Computed values

Q: What does r2SCAN give for Sn2O3 in R-3?
A: The shear modulus is 19 GPa and the Young's modulus is 47 GPa.

Q: What does r²SCAN+rVV10 give for YCuIn2 in I4/mmm?
A: The shear modulus is 46 GPa and the Young's modulus is 115 GPa.